Calculations on B2 NbRu [Pm$\bar{3}$m, no. 221] with PBE yield a DOS within ~0.2 eV of E$_F$ of 1.634 states/eV per atom and a mean Fermi velocity ⟨v$_F$⟩ of 3.131 10⁵ m/s.
With vdW-DF, we obtain for CoCu [P$\bar{6}$m2, no. 187] (-0.8% biaxial strain in the (10-10) plane) a DOS within ~0.2 eV of E$_F$ of 1.002 states/eV per atom, a mean Fermi velocity ⟨v$_F$⟩ of 3.204 10⁵ m/s, a spin polarisation in the vicinity of the Fermi level of -66.91 % and a highest spin moment of any atom of 1.573 μ_B.